PBEsol on HSE06 geometries predicts that B on C's site next to B on C's site in 3C-SiC (F-43m) (3C polytype, charge +1, spin 1/2, about Cs symmetry, nucleus: C with 4 Si at 1.89 to 1.90 Å, 2.97 Å from the atom with the most spin) (remark: probably depends on the cell's size) has a carbon-13 contact hyperfine coupling of 12.7 MHz, a ¹³C anisotropic hyperfine parameter b (A∥ = a + 2b) of 8.50 MHz and a spin density integrated over the atom's Voronoi cell of 0.082 electrons.